When FeMnPtPd2Ni3 (Pm) is calculated with r2SCAN+rVV10, the E_f is -0.11 eV per atom. We ran r²SCAN on Hf8Si (I4/mmm) and found that its E_f is -0.09 eV per atom. We ran HSE on Ba2CaRuO6 (Fm-3m) (remark: not the ground state; doubtful: it includes the strain energy of another functional's geometry) and found that its E_f is -2.15 eV per atom. We ran MACE-MPA-0 (machine-learned potential) on Pb3Zn2S5 (C2/m) and found that its E_f is -0.50 eV per atom. When Sc3ZnGa3Ge2 (P-62m) is calculated with BEEF-vdW (remark: doubtful: it includes the strain energy of another functional's geometry), the E_f is -0.49 eV per atom. We ran PET-OMat-S (machine-learned potential) on Sr3Ru4Sn4 (I-43m) and found that its E_f is -0.30 eV per atom. When Mg4Pt2GaSi (P-6m2) is calculated with MACE-MPA-0 (machine-learned potential), the E_f is -0.64 eV per atom. When Ni4ZnAl3 (P4/mmm) is calculated with HSE (remark: doubtful: it includes the strain energy of another functional's geometry), the E_f is -0.61 eV per atom. When InAl3As3Sb (P3m1) is calculated with LDA (remark: doubtful: it includes the strain energy of another functional's geometry), the E_f is -0.31 eV per atom. We ran GGA-PBEsol on SrCa3Mg4 (P4/mmm) and found that its E_f is -0.08 eV per atom. We ran GGA-PBEsol on Cd4Hg6Se4TeS5 (Pm) and found that its E_f is -0.31 eV per atom. We ran TM on Hf4VN4 (I4/m) (remark: doubtful: it includes the strain energy of another functional's geometry) and found that its E_f is -1.60 eV per atom. We ran vdW-DF2 on Sc4Rh5In (P4/mmm) (remark: doubtful: it includes the strain energy of another functional's geometry) and found that its E_f is -0.89 eV per atom. When Be2SnSiSb4 (I-4) is calculated with PET-MAD-S 1.6 (machine-learned potential), the E_f is 0.01 eV per atom. When Nb2Pt2Ag3Pd5 (Cm) is calculated with r²SCAN, the E_f is -0.29 eV per atom. We ran SCAN+rVV10 on Zr3C2N (P-3m1) (remark: doubtful: it includes the strain energy of another functional's geometry) and found that its E_f is -1.44 eV per atom. When molybdenum digermanide (P6_222) is calculated with rSCAN, the E_f is -0.06 eV per atom. When Ta4W3 (Cm) is calculated with r2SCAN+SOC (remark: doubtful: it includes the strain energy of another functional's geometry), the E_f is -0.07 eV per atom. When niobium diarsenide (C2/m) is calculated with rev-vdW-DF2 (remark: doubtful: it includes the strain energy of another functional's geometry), the E_f is -0.53 eV per atom. When PbS2 (Pnnm) is calculated with MACE-MPA-0 (machine-learned potential), the E_f is -0.28 eV per atom. When Pt10InGa5 (P2/m) is calculated with LDA (remark: doubtful: it includes the strain energy of another functional's geometry), the E_f is -0.52 eV per atom. We ran PET-OMat-S (machine-learned potential) on NbMo3Ir6Co6 (Imm2) and found that its E_f is -0.25 eV per atom. Measurements on Li2WO4 (R-3) find a formation enthalpy of -1603 kJ/mol, or -2.373 eV/atom. When lithium tungstate-IV is calculated with vdW-DF-C09 (remark: doubtful: it includes the strain energy of another functional's geometry), the E_f is -2.45 eV per atom. We ran HSE on ZrRh3Ge2 (P63/mmc) (remark: doubtful: it includes the strain energy of another functional's geometry) and found that its E_f is -1.00 eV per atom. When Cu4As (I4/m) is calculated with LDA (remark: doubtful: it includes the strain energy of another functional's geometry), the E_f is 0.05 eV per atom. When MgY2Se3 (I4/mmm) is calculated with HSE (remark: doubtful: it includes the strain energy of another functional's geometry), the E_f is -1.76 eV per atom. When Ta5Nb4Pt (P4/mmm) is calculated with r2SCAN+SOC (remark: doubtful: it includes the strain energy of another functional's geometry), the E_f is -0.15 eV per atom. We ran LDA on Sr6HfO8 (Fm-3m) (remark: doubtful: it includes the strain energy of another functional's geometry) and found that its E_f is -3.29 eV per atom. When a sheet of V2Sn3Se10 (C2/m) (1 layer) is calculated with PET-OMat-S (machine-learned potential) (remark: doubtful: it includes the strain energy of another functional's geometry), the E_f is -0.41 eV per atom. When La2Rh2Ga (Cmce) is calculated with r²SCAN, the E_f is -0.84 eV per atom. We ran rMS-RPBEl on ScBi2SeS3Cl (Cm) (remark: doubtful: it includes the strain energy of another functional's geometry) and found that its E_f is -0.81 eV per atom. When YLu2Sc3Pd6 (Immm) is calculated with optB88-vdW (remark: doubtful: it includes the strain energy of another functional's geometry), the E_f is -0.92 eV per atom.